V2O5 (space group Pmc21); Slack's formula on r2SCAN's elastic constants; lattice thermal conductivity at 300 K by Slack's formula 1.6 W/(m K) [measured: V2O5 (Pmmn): thermal conductivity = 4.4 W/(m K) (298 K)]
BiAuO3 (space group Pnma); Slack's formula on r2SCAN's elastic constants; lattice thermal conductivity at 300 K by Slack's formula 1.8 W/(m K)
CaSc2S4 (space group C2/m, No. 12); Slack's formula on r2SCAN's elastic constants; lattice thermal conductivity at 300 K by Slack's formula 6.1 W/(m K)
BaB2S4 (space group I422, No. 97); Slack's formula on r2SCAN's elastic constants; lattice thermal conductivity at 300 K by Slack's formula 3.6 W/(m K)
LiLuMgN2 (space group P3m1, No. 156); Slack's formula on r2SCAN's elastic constants; lattice thermal conductivity at 300 K by Slack's formula 53.3 W/(m K)